First-principles data

According to r2SCAN+rVV10, a free-standing (101) film of 12 cation layers cut from polar orthorhombic (Pca21) Hf0.5Zr0.5O2 (polar axis c, Hf and Zr in alternate planes, with 1 × (F⁻ added on the positive face and O replaced by F on the negative face) per 37 Å² cell) (remark: not checked against measurements) has a tensile (+) or compressive (−) surface stress along the cell's 5.04 Å axis of 0.43 N/m, a surface stress f⊥ (perpendicular to the 5.04 Å cell edge, positive for tension) of 5.30 N/m and an absolute off-diagonal component of the surface stress tensor, with one axis along the 5.04 Å cell edge of 0.41 N/m.
At the r2SCAN+rVV10 level, an unsupported 8-cation-layer (110) slab cleaved from ferroelectric o-HfO₂ (Pca21) (c as the polar axis, 1 O removed from each side per 36 Å² cell, 2 F added for every O removed) (remark: not checked against measurements) shows a tensile (+) or compressive (−) surface stress along the cell's 5.04 Å axis of -1.60 N/m, a surface stress f⊥ (perpendicular to the 5.04 Å cell edge, positive for tension) of 1.22 N/m and an absolute off-diagonal component of the surface stress tensor, with one axis along the 5.04 Å cell edge of 0.01 N/m.